r²SCAN+rVV10 gives Ag3TaTe2Se2 (311) in F-43m (remark: may be polar) a surface energy σ of 0.5 J m⁻².
DFT (r2SCAN) predicts that BaNiAs2 (010) in Cmcm (no spin) has a surface energy σ of 0.6 J m⁻².
DFT (r2SCAN) predicts that Y2CoCuGa2 (011) in Pmc2_1 (remark: on the second side of (011), next to Co, Ga and Y) has a dissociation barrier of adsorbed N2 (r2SCAN) of 0.92 eV and an ETS for N2 dissociation in r2SCAN of -0.58 eV.
DFT (r2SCAN) gives Mg2Cd15Si6B2O32 in P-1 an average volume per atom of 12 Å³/atom.
DFT (r2SCAN) gives IrCuGa2 (102) in P4/mmm a surface energy σ of 0.9 J m⁻².
DFT (r2SCAN) gives L10 PtCd (100) a surface energy σ of 1.3 J m⁻².
DFT (r2SCAN) gives the (110) surface of CoAl2 in Fm-3m (no spin) a WF of 4.5 eV.
r²SCAN+rVV10 predicts that ordered Bi2Te2.5S0.5 in Cm has a shear modulus μ of 18 GPa and an E-modulus of 45 GPa.
HSE06+D3 predicts that lithium hafnium chloride (Li2HfCl6) in R-3 has a calculated bandgap energy of 5.4 eV.
r²SCAN, against HSE06's band edges predicts that the P_S defect in Li7Ba6Cu3MgGe4Si2S24 in P1 has a donor transition level below the conduction band minimum of 2.88 eV, an acceptor level above the VBM of 1.22 eV, a depth ΔE of the deepest defect level from the closer of Ec and Ev of 1.22 eV and a classical energy barrier to non-radiative capture at the defect of 2.60 eV.
DFT (r2SCAN) predicts that Zn21S20 in Cm has an average volume per atom of 20 Å³/atom.
DFT (r2SCAN) predicts that Ag18TcOI4F16 in P2/m (remark: the magnetic order is undecided) has a maximum local moment m_max of 1.72 μB and a volume magnetization μ0M of 0.05 T.
DFT (r2SCAN) gives W6Re2AuC7 (0001) in P-6m2 a surface energy σ of 1.8 J m⁻².
DFT (r2SCAN) gives Sc2NiRu in Fm-3m (remark: the magnetic order is undecided) a magnetization M of 0.0 Bohr magnetons per atom.
DFT (r2SCAN) predicts that Th3SbN3 in P4_2/mnm has a magnetization M of 0.0 Bohr magnetons per atom.
r²SCAN0 predicts that AgBiF4 in P4/mmm has a magnetization M of 0.0 Bohr magnetons per atom.
r²SCANh predicts that CaSn(SO4)3 in R3 has a calculated smallest direct gap of 4.71 eV and a mass per unit volume of 2.99 g/cm3.
r²SCAN+rVV10 predicts that Sr2IrSi in R3m has a calculated bandgap energy of 0.0 eV.
r²SCAN+rVV10 gives LiZn10GaGe8Se16S12 (110) in C2 a surface energy σ of 0.6 J m⁻².
DFT (r2SCAN) predicts that Ta7Mo5Os4 in P-43m has an average volume per atom of 16 Å³/atom.
DFT (r2SCAN) gives Pa3Ge (100) in I-42m a surface energy σ of 1.6 J m⁻².
RPBE predicts that Pt4Cu3Au12 in R3 (slab: large) has a RPBE ΔE_ads(*H) of -0.44 eV.
DFT (r2SCAN) gives BaSrCa4Ru8Si8 in P4mm a Wulff shape elongation of 1, an equilibrium morphology flatness of 7.05, a surface area fraction of the dominant form on the equilibrium crystal shape of 79 %, a mean surface energy of the equilibrium morphology of 0.51 J m⁻², an E_f of a 5 nm nanoparticle of -0.577 eV atom⁻¹ and a sphericity of the Wulff shape of 0.53.
DFT (r2SCAN) gives Si4B4O7N4H2 in Pm a r2SCAN high-frequency relative permittivity of 2.40.
DFT (r2SCAN) predicts that TlV3O8 in P2_1/m has a K0 of 32 GPa.
r²SCAN+U predicts that nickel rhodite (NiRh2O4) in Imma has a ferromagnetic stabilization energy relative to the lowest competing magnetic order of -4 meV per magnetic atom.
r²SCAN+U+rVV10 gives manganese(II) hexafluoroarsenate (Mn(AsF6)2) in R-3 an E_form of -2.4 eV atom⁻¹.
the study of a defect (r²SCAN, against HSE06's band edges) gives the H_i defect in ordered BeGeSb0.5As1.5 in C2 an energy of formation of the defect with the Fermi energy at the gap centre, in the growth limit that favours it of 2.09 eV.
DFT (r2SCAN) gives Pd2Cd3In2 (110) in Ibam (slab: large) a r²SCAN adsorption energy of COOH of -0.69 eV, a r²SCAN adsorption energy of HCOO of -1.34 eV and a r2SCAN adsorption energy difference (COOH minus HCOO) of 0.64 eV.
DD-RSH-CAM with spin-orbit coupling predicts that Sn3O4F4 in Pbcn has a calculated bandgap energy of 5.9 eV.
DFT (r2SCAN) predicts that Ti2V2WCd3 in P4/mmm has an E_form of 0.0 eV atom⁻¹.
hybrid DFT (HSE06) predicts that LaYO2(CN2) in P2_1/m has a calculated bandgap energy of 5.0 eV.